First-principles data

Within HISS, Mo8Cr [I4/mmm] is found to have a density of states N(E) averaged over approximately EF ± 0.4 eV of 0.421 states/eV per atom.
A (11-20) film of CuO2Br (about 9 Å thick (on the ordered crystal's own axes), with Ag for the outermost Cu) was studied in r2SCAN, where its work function φ equals 5.58 eV.